In-Ga-Zn oxide (amorphous, 2:1:1 metal atomic ratio), metal with a share of the trapped electrons at an O vacancy holding one H (charge -1; with two electrons trapped on metals)
functional: LAK on r2SCAN geometries
remark: such values missed their lab check, which had only other elements; a learned potential made the glass; most sites may ionize in a larger cell; some sites aren't minima in HSE06; some sites include a lasting rearrangement of the glass; most sites are probably less stable than at charge +1
mean abs(C_Q) of ¹¹⁵In over 33 sites where the atom is In: 270 MHz
lowest absolute value of C_Q(¹¹⁵In) across 33 sites occupied by indium: 169 MHz
largest ¹¹⁵In NMR quadrupolar coupling magnitude C_Q among 33 sites where the atom in question is indium: 378 MHz
1σ width of the distribution of indium-115 quadrupolar coupling (C_Q) magnitudes over 33 In sites: 61 MHz
8-site mean of the magnitude of C_Q = eQV_zz/h for In-115 bound to 3 O: 256 MHz
14-site mean of the magnitude of C_Q = eQV_zz/h for In-115 bound to 4 O: 286 MHz

InGaZnO$_4$ in a low-density amorphous state at 4.75 g/cm³, metal with a share of the trapped electrons at an O vacancy holding one H (charge -1; with two electrons trapped on metals)
functional: LAK on r2SCAN geometries
remark: such values missed their lab check, which had only other elements; a learned potential made the glass; most sites may ionize in a larger cell; some sites aren't minima in HSE06; some sites include a lasting rearrangement of the glass; most sites are probably less stable than at charge +1
3-site mean of the magnitude of C_Q = eQV_zz/h for In-115 bound to 5 O: 189 MHz

In-Ga-Zn oxide (amorphous, 1:3:2 metal atomic ratio), metal with a share of the trapped electrons at an O vacancy holding one H (charge -1; with two electrons trapped on metals)
functional: LAK on r2SCAN geometries
remark: such values missed their lab check, which had only other elements; a learned potential made the glass; some sites may ionize in a larger cell; some sites include a lasting rearrangement of the glass; most sites are probably less stable than at charge +1
mean abs(C_Q) of ¹¹⁵In over 13 sites where the atom is In: 341 MHz
lowest absolute value of C_Q(¹¹⁵In) across 13 sites occupied by indium: 164 MHz
largest ¹¹⁵In NMR quadrupolar coupling magnitude C_Q among 13 sites where the atom in question is indium: 520 MHz
1σ width of the distribution of indium-115 quadrupolar coupling (C_Q) magnitudes over 13 In sites: 105 MHz
5-site mean of the magnitude of C_Q = eQV_zz/h for In-115 bound to 3 O: 398 MHz
8-site mean of the magnitude of C_Q = eQV_zz/h for In-115 bound to 4 O: 306 MHz

amorphous ternary oxide containing indium and gallium in a mole ratio of 2 to 1, metal with a share of the trapped electrons at an O vacancy (charge 0)
functional: LAK on r2SCAN geometries
remark: such values missed their lab check, which had only other elements; a learned potential made the glass; some sites may ionize in a larger cell; some sites aren't minima in HSE06; some sites include a lasting rearrangement of the glass
mean abs(C_Q) of ¹¹⁵In over 40 sites where the atom is In: 218 MHz
lowest absolute value of C_Q(¹¹⁵In) across 40 sites occupied by indium: 31 MHz
largest ¹¹⁵In NMR quadrupolar coupling magnitude C_Q among 40 sites where the atom in question is indium: 401 MHz
1σ width of the distribution of indium-115 quadrupolar coupling (C_Q) magnitudes over 40 In sites: 91 MHz
5-site mean of the magnitude of C_Q = eQV_zz/h for In-115 bound to 3 O: 288 MHz
16-site mean of the magnitude of C_Q = eQV_zz/h for In-115 bound to 4 O: 234 MHz

In$_2$O$_3$ in the amorphous state, metal with a share of the trapped electrons at an O vacancy holding one H (charge -1; with two electrons trapped on metals)
functional: r²SCAN
remark: such values missed their lab check, which had only other elements; a learned potential made the glass; most sites may ionize in a larger cell; some sites aren't minima in HSE06; some sites include a lasting rearrangement of the glass; most sites are probably less stable than at charge +1
mean abs(C_Q) of ¹¹⁵In over 17 sites where the atom is In: 221 MHz
lowest absolute value of C_Q(¹¹⁵In) across 17 sites occupied by indium: 77 MHz
largest ¹¹⁵In NMR quadrupolar coupling magnitude C_Q among 17 sites where the atom in question is indium: 376 MHz
1σ width of the distribution of indium-115 quadrupolar coupling (C_Q) magnitudes over 17 In sites: 70 MHz
3-site mean of the magnitude of C_Q = eQV_zz/h for In-115 bound to 3 O: 312 MHz
8-site mean of the magnitude of C_Q = eQV_zz/h for In-115 bound to 4 O: 215 MHz

In-Ga-Zn oxide (amorphous, 3:1:2 metal atomic ratio), metal with a share of the trapped electrons at interstitial H (charge -1; with two electrons trapped on metals)
functional: HSE06 on r2SCAN geometries
remark: such values missed their lab check, which had only other elements; a learned potential made the glass; most sites may ionize in a larger cell; some sites aren't minima in HSE06; most sites include a lasting rearrangement of the glass; most sites are probably less stable than at charge +1
mean abs(C_Q) of ¹¹⁵In over 34 sites where the atom is In: 285 MHz
lowest absolute value of C_Q(¹¹⁵In) across 34 sites occupied by indium: 98 MHz
largest ¹¹⁵In NMR quadrupolar coupling magnitude C_Q among 34 sites where the atom in question is indium: 443 MHz
1σ width of the distribution of indium-115 quadrupolar coupling (C_Q) magnitudes over 34 In sites: 85 MHz
16-site mean of the magnitude of C_Q = eQV_zz/h for In-115 bound to 4 O: 279 MHz

In-Ga-Zn oxide (amorphous, 4:2:3 metal atomic ratio), metal atom (of those within 4 Å) whose 1s level changes most at an O vacancy (charge +2)
functional: LAK on r2SCAN geometries
remark: such values missed their lab check, which had only other elements; a learned potential made the glass; some sites include a lasting rearrangement of the glass
mean abs(C_Q) of ¹¹⁵In over 11 sites where the atom is In: 240 MHz
lowest absolute value of C_Q(¹¹⁵In) across 11 sites occupied by indium: 164 MHz
largest ¹¹⁵In NMR quadrupolar coupling magnitude C_Q among 11 sites where the atom in question is indium: 358 MHz
1σ width of the distribution of indium-115 quadrupolar coupling (C_Q) magnitudes over 11 In sites: 57 MHz
4-site mean of the magnitude of C_Q = eQV_zz/h for In-115 bound to 4 O: 220 MHz
7-site mean of the magnitude of C_Q = eQV_zz/h for In-115 bound to 5 O: 251 MHz

amorphous In-Ga-Zn oxide (In:Ga:Zn = 2:3:1), metal atom (of those within 4 Å) whose 1s level changes most at interstitial H (charge +1)
functional: HSE06 on r2SCAN geometries
remark: such values missed their lab check, which had only other elements; a learned potential made the glass; some sites aren't minima in HSE06; some sites include a lasting rearrangement of the glass
mean abs(C_Q) of ¹¹⁵In over 12 sites where the atom is In: 231 MHz
lowest absolute value of C_Q(¹¹⁵In) across 12 sites occupied by indium: 89 MHz
largest ¹¹⁵In NMR quadrupolar coupling magnitude C_Q among 12 sites where the atom in question is indium: 524 MHz
1σ width of the distribution of indium-115 quadrupolar coupling (C_Q) magnitudes over 12 In sites: 122 MHz
3-site mean of the magnitude of C_Q = eQV_zz/h for In-115 bound to 5 O: 381 MHz
8-site mean of the magnitude of C_Q = eQV_zz/h for In-115 bound to 6 O: 174 MHz

In-Ga-Zn oxide (amorphous, 1:3:6 metal atomic ratio), metal with a share of the trapped electrons at an O vacancy holding one H (charge -1; with two electrons trapped on metals)
functional: LAK on r2SCAN geometries
remark: such values missed their lab check, which had only other elements; a learned potential made the glass; most sites may ionize in a larger cell; some sites aren't minima in HSE06; some sites include a lasting rearrangement of the glass; most sites are probably less stable than at charge +1
mean abs(C_Q) of ¹¹⁵In over 8 sites where the atom is In: 281 MHz
lowest absolute value of C_Q(¹¹⁵In) across 8 sites occupied by indium: 157 MHz
largest ¹¹⁵In NMR quadrupolar coupling magnitude C_Q among 8 sites where the atom in question is indium: 370 MHz
1σ width of the distribution of indium-115 quadrupolar coupling (C_Q) magnitudes over 8 In sites: 78 MHz